Computed values

ZrGeSi in Fdd2, (010) surface, 4.6 Å film by optB88-vdW -> electronic density of states near the Fermi level (within about 0.2 eV) 0.733 states/eV per atom